Computed values

intermetallic RhAgCu$_{2}$ (space group Pmm2) by r²SCAN+SOC → volume 13.6 Å³ per atom
Fe7Cu (space group Fm-3m) by HSE12s → volume 13.2 Å³ per atom
intermetallic Ir$_{3}$CuAl$_{3}$ (space group R3m) by DFT-r2SCAN → volume 14.1 Å³ per atom
intermetallic Au$_{2}$NiSn (space group P4/mmm) by GAM → formation energy -0.06 eV per atom
intermetallic MgZr$_{2}$Pt$_{4}$Zn (space group R-3m), R-3m chemical order, 50% hetero-pairs by DFT-HSE06 → density of states within about 0.4 eV of the Fermi level 0.378 states/eV per atom
intermetallic NiRu (space group Pm-3m), lattice fixed to that of NiCu by DFT-r2SCAN → calculated band gap 0.00 eV
Sn$_{3}$GeTe$_{4}$ (space group P2/c) by DFT-r2SCAN → lattice constant a 7.708 Å, lattice constant b 8.987 Å, lattice constant c 7.683 Å, density 6.221 g/cm³, mean distance to the nearest neighbour 2.994 Å, β of the conventional cell 109.6 °
intermetallic FeNi$_{4}$In$_{5}$ (space group P4/mmm) by MACE-MPA-0 (machine-learned potential) → formation energy -0.01 eV per atom
Mg$_{3}$Cd$_{3}$Se$_{4}$Te$_{2}$ (space group P3m1) by DFT-PBEsol → elastic Debye temperature 189.9 K
Ru2Ge3 (space group R-3c), +1% biaxial strain in the (10-10) plane by DFT-HSE06 → calculated smallest direct gap 1.062 eV, energy relative to the unstrained cell 2.896 meV/atom, mean in-plane stress, positive in tension 2.794 GPa; vs experiment: unstrained Ru2Ge3 (tetragonal (high-temperature), P-4c2): band gap 0.34 eV (high-temperature phase, from resistivity, resistivity vs temperature)
CaC$_{4}$O$_{4}$ (space group I4$_{1}$/amd), under uniaxial strain of -0.8% in the [100] direction by DFT-HSE06 → calculated smallest direct gap 5.558 eV, energy relative to the unstrained cell 0.398 meV/atom, uniaxial stress, positive in tension -0.918 GPa
Li$_{2}$GeSe$_{3}$ (space group Imm2) by PET-OMat-S (machine-learned potential) → bulk modulus 28 GPa
silver manganese vanadium sulfide Ag$_{3}$Mn$_{3}$VS$_{8}$ (space group R-3m) by HISS → magnetic moment 0.87 μB per atom
strontium calcium bismuth oxide SrCaBi$_{4}$O$_{8}$ (space group Cm) by r²SCAN+D3(BJ) → formation energy -1.91 eV per atom
VPtS$_{3}$Se (space group Pm), lattice fixed to that of SnPtS$_{3}$Se by rev-vdW-DF2 → refractive index at 193 nm 1.380, extinction coefficient at 193 nm 1.163
erbium iridium silicide ErIrSi$_{3}$ (space group I4mm), under uniaxial strain of -0.8% in the [001] direction by DFT-r2SCAN → volume 16.9 Å³ per atom